DFT results

Within r2SCAN+rVV10, an isolated GaN(11-20) slab of 10 cation planes built from the P6_3mc wurtzite phase (29 Å² surface cell, 3 H2O added to each of the top and bottom faces) (remark: not checked against measurements; some molecules are loosely bound and turn easily; sensitive to the arrangement of H) is found to have a change from the bulk in the spacing between cation layers 7 and 8 (counted from the face with the higher vacuum level) of 0.7 %, a change from the bulk in the spacing between cation layers 8 and 9 (counted from the face with the higher vacuum level) of -1.6 % and a change from the bulk in the spacing between cation layers 9 and 10 (counted from the face with the higher vacuum level) of 2.7 %.
an unsupported 8-cation-layer Hf0.5Zr0.5O2 (001) slab cleaved from the monoclinic P21/c phase (Hf and Zr alternating from plane to plane, clean and uncapped) was studied in r2SCAN+rVV10 (remark: this method missed its lab check), where its change from the bulk in the spacing between cation layers 7 and 8 (counted from the face with the higher vacuum level) equals 1.5 %.
a freestanding (011)-oriented ZrO2 thin film 8 cation layers thick, cut from the ferroelectric orthorhombic Pca2_1 phase (1 × (2 Cl in place of one O) on each side of the 38 Å² cell, polar c-axis, sides named by the as-cut polarization direction) was studied in r2SCAN+rVV10 (remark: not checked against measurements; the film left that phase as it relaxed, and what it became depends on the search), where its change from the bulk in the spacing between cation layers 7 and 8 (counted from the polarization's positive face) equals -14.9 %.
a freestanding (101)-oriented HfO2 thin film 8 cation layers thick, cut from the ferroelectric orthorhombic Pca2_1 phase (polar axis ∥ c, 1×2 cell (73 Å²), OH⁻ adsorption on the (+) face and H⁺ adsorption on the (−) face, 3 each per cell) was studied in r2SCAN+rVV10 (remark: not checked against measurements), where its change from the bulk in the spacing between cation layers 7 and 8 (counted from the polarization's positive face) equals -5.9 %.